Relaxed structures from a DFT study of interstitial C at the C core of the Lomer edge dislocation in SiC (F-43m)

They can include metastable forms and reference structures, such as a clean host or a free molecule. Learned potentials proposed many of the starting structures, and made any amorphous part.

The defect in the dipole's cell (C281Si280, charge +1, net moment 1 μB), relaxed in r2SCAN:
561
Lattice="15.3561 -15.482 -1.5404 15.3562 15.482 1.5401 0 0 12.3218" pbc="T T T"
Si 15.363 -13.784 0.02
C 16.997 -12.707 0.002
C 14.007 -12.564 0.038
Si 15.761 -9.375 0.005
Si 18.832 -9.437 0.001
Si 12.74 -9.309 0.003
Si 9.729 -9.206 -0.001
C 20.43 -8.356 0.001
C 14.279 -8.259 0.001
C 17.321 -8.294 0.002
C 8.187 -8.197 -0.001
C 11.269 -8.206 0
Si 6.645 -5.161 0
Si 9.721 -5.16 0
Si 12.729 -5.069 0
Si 15.724 -4.987 0
Si 18.808 -4.951 0
Si 21.937 -4.905 0
Si 25.091 -4.9 0
C 8.182 -4.176 0
C 5.173 -4.058 0
C 11.191 -4.058 0
C 14.158 -3.905 0
C 17.206 -3.86 0
C 20.322 -3.799 0
C 26.724 -3.799 0
C 23.499 -3.729 0
Si 7.037 -1.04 0
Si 9.335 -1.04 0
Si 4.187 -0.676 0
Si 12.193 -0.677 0
Si 1.162 -0.577 0
Si 15.241 -0.583 0
Si 25.137 -0.631 0
Si 18.337 -0.518 0
Si 28.88 -0.547 0
Si 21.507 -0.376 0
C 15.078 -14.891 1.539
Si 17.14 -11.615 1.547
C 18.768 -10.555 1.542
C 12.682 -10.365 1.545
Si 8.184 -7.183 1.54
Si 11.268 -7.183 1.541
Si 14.285 -7.189 1.542
Si 17.324 -7.185 1.543
Si 20.426 -7.211 1.542
Si 23.532 -7.219 1.542
C 6.637 -6.177 1.54
C 9.73 -6.175 1.54
C 12.773 -6.116 1.54
C 15.784 -6.079 1.541
C 18.862 -6.074 1.542
C 21.973 -6.051 1.544
Si 8.183 -3.174 1.54
Si 5.247 -3.017 1.541
Si 11.119 -3.015 1.54
Si 14.034 -2.82 1.54
Si 17.084 -2.759 1.541
Si 20.231 -2.676 1.541
Si 26.78 -2.69 1.539
C 6.767 -2.048 1.54
C 9.599 -2.048 1.54
C 3.926 -1.756 1.54
C 12.44 -1.758 1.54
C 15.457 -1.67 1.54
C 18.546 -1.614 1.54
C 28.513 -1.586 1.531
C 21.747 -1.496 1.543
Si 6.244 1.436 1.541
Si 10.14 1.434 1.541
Si 3.069 1.607 1.543
Si 13.325 1.597 1.54
Si 16.413 1.661 1.541
Si 19.434 1.757 1.541
Si 24.844 2.043 1.542
Si 22.247 2.088 1.546
C 8.186 2.407 1.541
C 4.788 2.658 1.541
C 11.594 2.654 1.54
C 14.761 2.756 1.54
C 17.813 2.828 1.54
C 20.698 3.049 1.543
C 26.402 3.038 1.536
C 23.565 3.3 1.535
Si 6.62 5.942 1.541
Si 9.75 5.94 1.54
Si 12.901 6.036 1.54
Si 15.981 6.083 1.54
Si 18.991 6.162 1.54
Si 22.003 6.27 1.539
C 8.183 7.105 1.54
C 11.295 7.126 1.54
C 14.414 7.177 1.54
C 17.452 7.217 1.54
C 20.461 7.271 1.54
Si 18.993 10.409 1.54
Si 12.9 10.529 1.54
Si 15.994 10.493 1.54
C 14.504 11.626 1.54
C 17.56 11.577 1.54
Si 14.116 -11.508 1.573
C 15.692 -10.457 1.554
Si 23.464 -2.614 1.573
C 25.167 -1.598 1.588
Si 27.795 1.908 1.672
Si 15.323 -13.807 3.085
C 16.974 -12.717 3.081
C 13.927 -12.636 3.084
Si 15.759 -9.374 3.089
Si 18.829 -9.438 3.083
Si 12.736 -9.307 3.084
Si 9.726 -9.205 3.081
C 20.429 -8.356 3.083
C 14.276 -8.257 3.083
C 17.32 -8.292 3.085
C 8.185 -8.196 3.08
C 11.266 -8.204 3.081
Si 6.645 -5.162 3.08
Si 9.721 -5.16 3.08
Si 12.729 -5.068 3.081
Si 15.725 -4.985 3.081
Si 18.811 -4.949 3.082
Si 21.941 -4.906 3.092
Si 25.102 -4.897 3.086
C 8.182 -4.176 3.08
C 5.173 -4.059 3.081
C 11.191 -4.058 3.08
C 14.158 -3.904 3.081
C 17.208 -3.859 3.081
C 20.327 -3.797 3.082
C 26.736 -3.796 3.082
C 23.504 -3.738 3.102
Si 7.036 -1.04 3.081
Si 9.334 -1.039 3.081
Si 4.18 -0.676 3.081
Si 12.194 -0.677 3.081
Si 1.133 -0.576 3.082
Si 15.245 -0.583 3.081
Si 18.347 -0.517 3.081
Si 28.745 -0.501 3.084
Si 21.538 -0.372 3.081
Si 25.493 -0.393 3.073
C 5.897 0.378 3.08
C 10.475 0.376 3.081
C 2.803 0.52 3.08
C 13.573 0.515 3.08
C 16.661 0.575 3.081
C 19.758 0.669 3.08
C 27.353 0.694 3.07
C 22.72 1.061 3.078
C 24.356 1.055 3.085
Si 8.187 3.575 3.081
Si 4.913 3.763 3.082
Si 11.466 3.759 3.081
Si 14.606 3.849 3.081
Si 17.655 3.917 3.081
Si 20.605 4.1 3.083
Si 26.479 4.11 3.087
Si 23.548 4.278 3.077
C 6.597 4.782 3.081
C 9.777 4.78 3.081
C 12.969 4.92 3.081
C 16.065 4.992 3.081
C 19.052 5.107 3.081
C 22.018 5.261 3.077
C 25.074 5.269 3.079
Si 11.289 8.272 3.081
Si 14.402 8.287 3.08
Si 17.44 8.286 3.08
Si 20.457 8.293 3.08
C 9.731 9.437 3.083
C 12.856 9.407 3.08
C 15.937 9.401 3.08
C 18.95 9.363 3.08
Si 14.628 12.722 3.083
Si 17.688 12.661 3.081
C 16.262 13.82 3.078
C 15.069 -14.899 4.621
Si 17.127 -11.623 4.621
Si 14.081 -11.547 4.621
C 18.76 -10.559 4.621
C 15.67 -10.477 4.621
C 12.677 -10.368 4.621
Si 8.184 -7.183 4.621
Si 11.267 -7.181 4.621
Si 14.284 -7.187 4.621
Si 17.327 -7.181 4.621
Si 20.427 -7.211 4.624
Si 23.536 -7.218 4.623
C 6.637 -6.177 4.621
C 9.729 -6.175 4.621
C 12.773 -6.115 4.621
C 15.785 -6.077 4.621
C 18.866 -6.072 4.622
C 21.976 -6.052 4.627
Si 8.184 -3.174 4.621
Si 5.248 -3.016 4.621
Si 11.12 -3.015 4.621
Si 14.036 -2.82 4.621
Si 17.09 -2.758 4.621
Si 20.246 -2.671 4.621
Si 26.828 -2.67 4.621
Si 23.52 -2.556 4.623
C 6.768 -2.048 4.621
C 9.599 -2.048 4.621
C 3.927 -1.757 4.621
C 12.441 -1.758 4.621
C 15.46 -1.67 4.621
C 18.555 -1.613 4.621
C 28.527 -1.606 4.616
C 21.765 -1.486 4.621
C 25.314 -1.489 4.621
Si 6.237 1.435 4.621
Si 10.14 1.434 4.621
Si 3.053 1.602 4.622
Si 13.326 1.597 4.621
Si 16.415 1.661 4.621
Si 19.435 1.756 4.621
Si 27.658 1.77 4.632
Si 22.253 2.081 4.621
Si 24.835 2.079 4.623
C 8.185 2.407 4.621
C 4.78 2.656 4.621
C 11.594 2.654 4.621
C 14.761 2.756 4.621
C 17.814 2.828 4.621
C 20.7 3.044 4.621
C 26.388 3.049 4.621
C 23.546 3.314 4.619
Si 6.619 5.941 4.622
Si 9.75 5.94 4.621
Si 12.901 6.037 4.621
Si 15.981 6.084 4.621
Si 18.991 6.162 4.621
Si 22.002 6.27 4.619
C 8.183 7.105 4.622
C 11.296 7.126 4.621
C 14.414 7.177 4.621
C 17.451 7.218 4.621
C 20.46 7.271 4.62
Si 18.993 10.409 4.621
Si 12.903 10.529 4.621
Si 15.995 10.494 4.62
C 14.507 11.627 4.62
C 17.562 11.578 4.62
Si 15.323 -13.807 6.157
C 16.974 -12.718 6.161
C 13.927 -12.636 6.158
Si 15.759 -9.374 6.152
Si 18.829 -9.439 6.159
Si 12.736 -9.307 6.157
Si 9.726 -9.205 6.16
C 20.428 -8.359 6.16
C 14.277 -8.257 6.159
C 17.32 -8.293 6.157
C 8.185 -8.197 6.162
C 11.266 -8.204 6.16
Si 6.646 -5.162 6.161
Si 9.721 -5.16 6.161
Si 12.73 -5.068 6.161
Si 15.727 -4.985 6.161
Si 18.815 -4.947 6.161
Si 21.954 -4.892 6.161
Si 25.115 -4.887 6.161
C 8.183 -4.176 6.161
C 5.175 -4.059 6.161
C 11.192 -4.057 6.161
C 14.16 -3.904 6.161
C 17.211 -3.859 6.161
C 20.335 -3.793 6.161
C 26.745 -3.792 6.161
C 23.535 -3.704 6.161
Si 7.035 -1.039 6.161
Si 9.334 -1.039 6.161
Si 4.178 -0.676 6.161
Si 12.195 -0.677 6.161
Si 1.128 -0.578 6.161
Si 15.246 -0.583 6.161
Si 18.35 -0.517 6.161
Si 28.737 -0.512 6.161
Si 21.545 -0.369 6.161
Si 25.534 -0.37 6.161
C 5.895 0.378 6.161
C 10.476 0.376 6.161
C 2.799 0.518 6.161
C 13.574 0.514 6.161
C 16.662 0.575 6.161
C 19.76 0.669 6.161
C 27.331 0.676 6.161
C 22.725 1.062 6.161
C 24.362 1.062 6.161
Si 8.186 3.574 6.161
Si 4.908 3.762 6.161
Si 11.467 3.758 6.161
Si 14.606 3.848 6.161
Si 17.655 3.916 6.161
Si 20.606 4.097 6.161
Si 26.478 4.106 6.161
Si 23.543 4.283 6.161
C 6.595 4.78 6.161
C 9.777 4.779 6.161
C 12.969 4.92 6.161
C 16.065 4.992 6.161
C 19.052 5.106 6.161
C 22.014 5.264 6.161
C 25.072 5.268 6.161
Si 11.293 8.272 6.162
Si 14.403 8.288 6.161
Si 17.441 8.286 6.161
Si 20.457 8.293 6.161
C 9.737 9.438 6.164
C 12.859 9.407 6.161
C 15.938 9.403 6.16
C 18.95 9.363 6.161
Si 14.634 12.727 6.162
Si 17.69 12.662 6.161
C 16.265 13.817 6.16
C 15.078 -14.891 7.703
Si 17.14 -11.616 7.694
Si 14.116 -11.508 7.669
C 18.767 -10.556 7.699
C 15.692 -10.458 7.687
C 12.682 -10.365 7.697
Si 8.184 -7.183 7.702
Si 11.269 -7.182 7.701
Si 14.285 -7.189 7.7
Si 17.325 -7.185 7.699
Si 20.427 -7.211 7.697
Si 23.536 -7.218 7.699
C 6.637 -6.177 7.702
C 9.73 -6.175 7.702
C 12.774 -6.116 7.701
C 15.785 -6.079 7.7
C 18.864 -6.074 7.699
C 21.976 -6.052 7.695
Si 8.184 -3.174 7.701
Si 5.248 -3.016 7.701
Si 11.12 -3.015 7.701
Si 14.036 -2.82 7.701
Si 17.09 -2.758 7.701
Si 20.246 -2.671 7.701
Si 26.828 -2.67 7.701
Si 23.52 -2.556 7.698
C 6.768 -2.048 7.701
C 9.6 -2.048 7.701
C 3.927 -1.757 7.701
C 12.441 -1.758 7.701
C 15.46 -1.67 7.701
C 18.555 -1.613 7.701
C 28.527 -1.606 7.705
C 21.765 -1.487 7.701
C 25.314 -1.489 7.7
Si 6.237 1.435 7.701
Si 10.14 1.434 7.701
Si 3.053 1.602 7.7
Si 13.326 1.597 7.701
Si 16.415 1.661 7.701
Si 19.435 1.756 7.701
Si 27.658 1.769 7.69
Si 22.253 2.081 7.701
Si 24.835 2.079 7.699
C 8.185 2.407 7.701
C 4.78 2.656 7.701
C 11.594 2.654 7.701
C 14.761 2.756 7.701
C 17.814 2.828 7.701
C 20.7 3.044 7.701
C 26.388 3.049 7.701
C 23.546 3.314 7.703
Si 6.62 5.941 7.701
Si 9.751 5.94 7.701
Si 12.902 6.036 7.701
Si 15.981 6.084 7.701
Si 18.991 6.162 7.701
Si 22.002 6.27 7.703
C 8.184 7.103 7.701
C 11.297 7.125 7.701
C 14.415 7.178 7.701
C 17.451 7.218 7.701
C 20.46 7.271 7.702
Si 18.994 10.41 7.701
Si 12.908 10.532 7.701
Si 15.997 10.495 7.701
C 14.513 11.626 7.701
C 17.564 11.578 7.701
Si 15.363 -13.784 9.222
C 16.997 -12.708 9.24
C 14.007 -12.564 9.205
Si 15.762 -9.376 9.236
Si 18.832 -9.438 9.239
Si 12.74 -9.309 9.238
Si 9.729 -9.206 9.243
C 20.43 -8.356 9.239
C 14.279 -8.259 9.24
C 17.321 -8.294 9.239
C 8.187 -8.197 9.242
C 11.269 -8.206 9.241
Si 6.645 -5.161 9.242
Si 9.722 -5.16 9.242
Si 12.73 -5.069 9.241
Si 15.725 -4.986 9.241
Si 18.81 -4.95 9.24
Si 21.941 -4.906 9.23
Si 25.102 -4.897 9.236
C 8.183 -4.176 9.242
C 5.173 -4.058 9.241
C 11.192 -4.058 9.242
C 14.159 -3.905 9.241
C 17.208 -3.86 9.241
C 20.327 -3.798 9.239
C 26.736 -3.796 9.239
C 23.504 -3.738 9.219
Si 7.036 -1.04 9.241
Si 9.335 -1.039 9.241
Si 4.18 -0.676 9.241
Si 12.194 -0.677 9.241
Si 1.133 -0.576 9.24
Si 15.245 -0.583 9.241
Si 18.347 -0.517 9.241
Si 28.745 -0.501 9.238
Si 21.538 -0.372 9.241
Si 25.493 -0.393 9.249
C 5.897 0.378 9.242
C 10.475 0.376 9.242
C 2.803 0.52 9.242
C 13.573 0.515 9.242
C 16.661 0.575 9.242
C 19.758 0.669 9.242
C 22.72 1.061 9.244
C 24.355 1.055 9.237
Si 8.188 3.574 9.241
Si 4.913 3.763 9.24
Si 11.467 3.758 9.241
Si 14.606 3.849 9.241
Si 17.655 3.917 9.241
Si 20.605 4.1 9.239
Si 26.479 4.11 9.235
Si 23.548 4.278 9.245
C 6.597 4.781 9.241
C 9.777 4.78 9.241
C 12.97 4.92 9.242
C 16.065 4.992 9.241
C 19.051 5.107 9.241
C 22.018 5.261 9.244
C 25.074 5.269 9.243
Si 11.293 8.272 9.241
Si 14.403 8.288 9.242
Si 17.441 8.286 9.242
Si 20.457 8.293 9.242
C 9.737 9.438 9.238
C 12.86 9.407 9.242
C 15.939 9.402 9.242
C 18.95 9.363 9.242
Si 14.634 12.727 9.241
Si 17.69 12.662 9.241
C 16.265 13.817 9.243
C 27.353 0.694 9.251
Si 27.795 1.908 10.649
Si 23.465 -2.614 10.749
C 25.167 -1.598 10.733
C 15.119 -14.868 10.782
Si 17.146 -11.614 10.782
Si 14.116 -11.51 10.782
C 18.771 -10.554 10.781
C 15.693 -10.462 10.782
C 12.687 -10.367 10.782
Si 8.185 -7.182 10.782
Si 11.27 -7.183 10.782
Si 14.285 -7.19 10.782
Si 17.325 -7.186 10.781
Si 20.426 -7.211 10.78
Si 23.533 -7.219 10.78
C 6.637 -6.177 10.782
C 9.731 -6.176 10.782
C 12.774 -6.117 10.782
C 15.785 -6.08 10.781
C 18.862 -6.075 10.781
C 21.973 -6.051 10.778
Si 8.183 -3.174 10.782
Si 5.247 -3.017 10.782
Si 11.12 -3.015 10.782
Si 14.034 -2.82 10.782
Si 17.084 -2.759 10.781
Si 20.231 -2.676 10.781
Si 26.78 -2.69 10.782
C 6.767 -2.048 10.782
C 9.599 -2.048 10.782
C 3.926 -1.756 10.782
C 12.44 -1.758 10.782
C 15.457 -1.67 10.782
C 18.546 -1.614 10.782
C 28.513 -1.586 10.79
C 21.747 -1.496 10.779
Si 6.244 1.436 10.781
Si 10.14 1.434 10.782
Si 3.069 1.606 10.779
Si 13.325 1.597 10.782
Si 16.413 1.661 10.781
Si 19.434 1.757 10.78
Si 24.844 2.043 10.78
Si 22.247 2.088 10.776
C 8.187 2.407 10.782
C 4.788 2.658 10.781
C 11.594 2.654 10.782
C 14.761 2.756 10.782
C 17.813 2.828 10.782
C 20.698 3.049 10.779
C 26.402 3.038 10.786
C 23.565 3.3 10.787
Si 6.621 5.942 10.781
Si 9.751 5.94 10.781
Si 12.901 6.037 10.782
Si 15.982 6.084 10.782
Si 18.991 6.162 10.781
Si 22.003 6.27 10.783
C 8.184 7.105 10.78
C 11.296 7.126 10.781
C 14.414 7.177 10.782
C 17.452 7.218 10.782
C 20.461 7.271 10.782
Si 18.993 10.41 10.782
Si 12.903 10.529 10.782
Si 15.995 10.494 10.783
C 14.507 11.627 10.783
C 17.561 11.578 10.782
C 26.703 0.214 12.324
C 5.901 0.379 12.322
C 10.475 0.377 12.322
C 2.813 0.524 12.322
C 13.572 0.515 12.322
C 16.656 0.575 12.322
C 19.744 0.668 12.322
C 24.283 1.011 12.322
C 27.721 1.029 12.322
C 22.66 1.077 12.322
Si 8.188 3.575 12.322
Si 4.916 3.764 12.322
Si 11.467 3.759 12.322
Si 14.606 3.849 12.322
Si 17.656 3.917 12.322
Si 20.608 4.099 12.322
Si 26.491 4.107 12.322
Si 23.552 4.277 12.322
C 6.598 4.782 12.322
C 9.777 4.78 12.322
C 12.969 4.92 12.322
C 16.065 4.992 12.322
C 19.053 5.107 12.322
C 22.021 5.259 12.322
C 25.08 5.264 12.322
Si 11.289 8.272 12.322
Si 14.402 8.287 12.322
Si 17.441 8.286 12.322
Si 20.457 8.294 12.322
C 9.731 9.437 12.32
C 12.856 9.407 12.322
C 15.937 9.401 12.322
C 18.95 9.363 12.322
Si 14.628 12.722 12.32
Si 17.688 12.661 12.322
C 16.262 13.82 12.324
